Simulation summary

(001) BaPt₄B₄ surface in I4/m, film 7.0 angstroms in thickness
functional: mBEEF
remark: doubtful: it includes the strain energy of another functional's geometry
surface energy γ: 1.37 J/m^2

CaCu4In8 in C2/m, neutral Ca-on-In antisite (10-fold site), 26-atom cell, from the pure elements
functional: r²SCAN+SOC
remark: doubtful: it includes the strain energy of another functional's geometry
E_f: -0.46 eV

(100) Ti₄MoC₄ surface in I4/m, film 6.8 angstroms in thickness
functional: r2SCAN meta-GGA
surface energy γ: 2.62 J/m^2

BaYCo4P4 in P4/mmm
functional: PBEsol+DMFT
theoretical Eg: 0.00 eV

(100) BaAgSn surface in P4/nmm, film 12.2 angstroms in thickness
functional: HSE06 hybrid DFT
remark: doubtful: it includes the strain energy of another functional's geometry
surface energy γ: 0.55 J/m^2

(112̄0) NaLiTa₂S₄ surface in P3̄m1, film 8.3 angstroms in thickness
functional: HSE06 hybrid DFT
theoretical Eg: 0.55 eV

(001) ZnSi₂O₅ surface in Cmcm, film 14.6 angstroms in thickness
functional: DFT (PBEsol)
EA: 4.39 eV

TlCdZrF₇ in Cmcm, Cu-on-Cd substitution, 1/4 substitution
functional: r2SCAN meta-GGA
total spin moment ms of the cell: 1 μB
highest spin magnetic moment among all atomic sites: 0.826 μB

Co₂ZnGe in P4/mmm, Pd-on-Co substitution, 1/16 substitution
functional: BEEF-vdW
electron spin polarization in an energy window around EF: 11.30 %
total spin moment ms of the cell: 3.595 μB
highest spin magnetic moment among all atomic sites: 0.415 μB

Ca₂MgRh₄As₃ in P4̄m2, Bi-on-As substitution (4-fold site), 1/12 substitution
functional: rev-vdW-DF2
DOS near EF (about ±0.4 eV): 0.470 states/eV per atom

ZrFe6P4 in P-6m2
functional: MS0
DOS near EF (about ±0.4 eV): 0.431 states/eV per atom

In₅AlP₄Sb₂ in Pmm2, neutral Sb on the In site (next to 3 P and 1 Sb), 24-atom supercell, elemental reference states
functional: SOGGA
remark: doubtful: it includes the strain energy of another functional's geometry
E_f: 1.66 eV

rock-salt titanium(IV) carbide in Fm3̄m
functional: r2SCAN meta-GGA
DOS near EF (about ±0.4 eV): 0.136 states/eV per atom

15R-SiC in R3m, Cr substituting for Si (site 5 of 5), 1 in 35
functional: DFT-LDA
total spin moment ms of the cell: 2 μB
highest spin magnetic moment among all atomic sites: 1.805 μB

MnCo₃Al₂ in P4/mmm
functional: DFT (PBEsol)
compression modulus: 203 GPa

Hf2Zr2VN5 in R-3m, S substituting for N (next to 3 Hf and 3 Zr), 1 in 20
functional: MACE-MPA-0 (machine-learned potential)
energy of substitution: 2.15 eV

8H-zinc monosulfide, Ru-on-Zn substitution (site 2 of 4), 1/24 substitution
functional: SCAN0
remark: doubtful: the run may have ended in a false, metastable or unconverged electronic or spin state
theoretical max. energy gap near EF: 1.246 eV
theoretical E_gap (HOMO-LUMO): 0.000 eV
measured: undoped ZnS (8H, P63mc): band gap = 3.83 eV

Cd₃HgTe₄ in Amm2, As-on-Te substitution (next to 4 Cd), 1/16 substitution
functional: DFT (PBEsol)
remark: doubtful
energy of substitution: 1.28 eV

stannite Cu2HgGeS4 in I-42m, (100) surface, 5.5 Å film
functional: HSE06 hybrid DFT
theoretical Eg^dir: 1.717 eV
measured: bulk Cu2HgGeS4 (high-temperature orthorhombic, Pmn21): band gap = 1.6 eV

Cu2SnP2 in P-3m1, (11-20) surface, 5.7 Å film
functional: r2SCAN meta-GGA
surface energy γ: 0.83 J/m^2

(112̄0) MgSc₂Se surface in R3̄m, film 5.4 angstroms in thickness
functional: r2SCAN meta-GGA
DOS near EF (about ±0.2 eV): 1.046 states/eV per atom

chalcopyrite CuBSe₂, P-on-Cu substitution, 1/8 substitution
functional: HSE06 hybrid DFT
remark: doubtful: it includes the strain energy of another functional's geometry
energy of substitution: 3.58 eV

Ti₂STe₃ in Pm, 2D sheet, thickness 1 layer
functional: DFT-LDA
DOS near EF (about ±0.2 eV): 0.396 states/eV per atom

Ga₃AlB₄N₈ in P3m1
functional: PBEsol+SOC
theoretical max. energy gap near EF: 3.027 eV
theoretical E_gap (HOMO-LUMO): 3.027 eV